crystal, case, functional, r(F–Ti) of the bond to the substrate prior to the kick [Å], net atomic charge from Bader analysis of the F atom about to be kicked [e], mean partial charge from Bader analysis on the titanium attached to it before momentum transfer [e]
initially clean TiN(100) with 11.2 F atoms added per nm², "recoil ejection of F from the surface, outermost F atom with 1 F-Ti bond to the surface, recoil along the outward surface normal, 0.71 nm² cell, 0 K", r2SCAN, 1.75, -0.56, 2.04